CH3OH(ad) → CH2OH(ad) + H(ad) on EtCp/Ir(211) (EtCp precoverage 1.6 × 10¹⁴ cm⁻²), slab area 1.82 × 10⁻¹⁴ cm² per cell by rev-vdW-DF2 (remark: this method missed its lab check on clean surfaces' barriers; the barrier may be too high, as the path starts above the reactants' lowest state) -> activation barrier from the adsorbed reactant 0.50 eV, reverse activation barrier from the separately adsorbed products 1.21 eV
dissociation step *CCCHCHCC → *CCHCHCC + *C on the (100) facet of Rh by rev-vdW-DF2 (remark: this method missed its lab check) -> activation barrier from the adsorbed reactant 1.32 eV